Computed values

When AuNiGe2 (space group P-3m1) is calculated with the Boltzmann equation for a metal (r2SCAN, scaled by Ziman's formula, with PBEsol's spin-orbit correction), the phonon-limited resistivity at 77 K from the Ziman formula (r2SCAN, including any spin-orbit correction) is 4.30 μΩ·cm.